We ran PBE on a free-standing 2D crystal of NbSe2 (biaxial in-plane strain ε = +1.2%) and found that its electron work function is 5.61 eV. When a free-standing 2D crystal of NbW2S5Se (-3% uniaxial strain along the shortest lattice vector) is calculated with rev-vdW-DF2 (remark: doubtful), the electron work function is 5.79 eV. When a free-standing 2D crystal of In2Te3 is calculated with rSCAN, the electron work function is 5.70 eV. We ran PBE on a free-standing 2D crystal of RuFeCTe and found that its electron work function is 4.13 eV. When a free-standing 2D crystal of GeSSe is calculated with PBE+SOC, the electron work function is 5.58 eV. We ran PBE on a free-standing 2D crystal of Mn2PVS6 (remark: doubtful) and found that its electron work function is 5.18 eV. When a free-standing 2D crystal of Ta2Se3S is calculated with PBE (remark: doubtful), the electron work function is 5.54 eV. We ran PBEsol on a free-standing 2D crystal of TiMoSe3Te (remark: doubtful) and found that its electron work function is 5.57 eV. We ran LDA on a sheet of YVS6 (+4.8% biaxial strain in its plane) (remark: doubtful) and found that its electron work function is 6.25 eV. When a free-standing 2D crystal of WMoO6 (biaxial in-plane strain ε = -3%) is calculated with PBE (remark: doubtful), the electron work function is 7.86 eV. We ran revPBE on a free-standing 2D crystal of WTe2 and found that its electron work function is 4.33 eV. We ran PBE on a free-standing 2D crystal of NbS2 and found that its electron work function is 6.05 eV. When a free-standing 2D crystal of Ta3MoSe8 is calculated with LDA, the electron work function is 5.00 eV. We ran PBEsol on a sheet of PdTaNbSe6 (on the lattice of PdTaNbS6) and found that its electron work function is 5.11 eV. We ran PBE on a free-standing 2D crystal of SnHgTeSe (uniaxially strained in-plane by +0.75%, normal to a shortest lattice vector) (remark: doubtful) and found that its electron work function is 4.63 eV. When a free-standing 2D crystal of TaMoTe4 is calculated with PBEsol, the electron work function is 5.00 eV.